Computed values

At the PET-OMAD-S (machine-learned potential) level, Sc<sub>5</sub>ZrRh<sub>6</sub> in Cmmm shows a lowest optical-branch frequency at the BZ center (negative for an imaginary mode) of 106.2 cm^-1. At the PET-OMat-S (machine-learned potential) level, ZrAuGa in P6<sub>3</sub>mc shows a lowest optical-branch frequency at the BZ center (negative for an imaginary mode) of 76.78 cm^-1. According to DFT-PBEsol, SrIrCuZn in R3m has a lowest optical-branch frequency at the BZ center (negative for an imaginary mode) of 63.92 cm^-1. According to PET-OMat-S+D3(BJ) (machine-learned potential), Cs2PdH2 in Pnnm has a lowest optical-branch frequency at the BZ center (negative for an imaginary mode) of 27.22 cm^-1.